Simulation summary

HSE06 ΔSCF on r²SCAN+rVV10 geometries run on α-quartz SiO2(0001) surface at a geminal hydroxyl coverage of 9.7 nm⁻², C atom (bonded to 2 H, and to O and Si of the surface) of intact adsorbed CH2, coverage 0.70 per nm² (remark: not checked against measurements; at best metastable, as a reacted form is lower) finished: XPS chemical shift of C 1s vs. C bonded to 4 H in CH4(g) = 0.86 eV